{"compound": "YAlC", "space_group": "Cmcm", "system": "(010) surface, slab: large", "method": "r²SCAN", "ΔE_H* (r2SCAN) [eV]": -0.98}